| crystal | symmetry | case | theory | remark | result |
|---|---|---|---|---|---|
| Ti2AlC | P6_3/mmc | Pd substitutional on Al | optB86b-vdW on r2SCAN geometries | not checked against measurements | defect formation energy of dissolved Pd, chemical potentials fixed by bulk Pd and bulk Al 0.50 eV |
| bare Ru(0001) | - | band of the skeletal bend at CH bonded to two C and Ru (mixed with the bend of CH bonded to two C and Ru; skeletal bend at Ru bonded to two C and 9 Ru; the 2nd highest in wavenumber of 3 such; one mode per cell) at the reacting site after the step RuCp2 → Ru(C5H5)* + C5H5*, 1.0 nm² cell | GGA-PBEsol | not checked against measurements; the product may have lower forms | IR intensity per cell from the dynamic dipole normal to the surface 0.0 km/mol |
| In-Zn-O in the amorphous phase (In:Zn at. ratio 2:1) | - | Zn atom (bonded to 4 O; 3.23 Å from the defect) at interstitial H (charge -1; as a hydroxyl; nearest metals In at 2.4 Å, In at 2.7 Å, In at 2.7 Å, In at 2.8 Å and Zn at 2.8 Å) | HSE06 on r2SCAN geometries | such values missed their lab check; a learned potential made the glass; the structure isn't a minimum in HSE06; it may ionize in a larger cell; metals trap two of the electrons, and in HSE06 such forms are almost never as stable as charge +1 | QCC C_Q for Zn-67 23.5 MHz |
| In-Ga-O in the amorphous phase (In:Ga at. ratio 3:1) | - | Ga atom (bonded to 4 O; 3.91 Å from the defect) at an O vacancy holding one H (charge +1; as H on metal; the missing O was bonded to 3 In; nearest metals In at 2.2 Å, In at 2.5 Å, In at 2.6 Å, In at 2.8 Å and Ga at 3.0 Å) | LAK on r2SCAN geometries | such values missed their lab check; a learned potential made the glass | NQCC C_Q for Ga-71 12.1 MHz |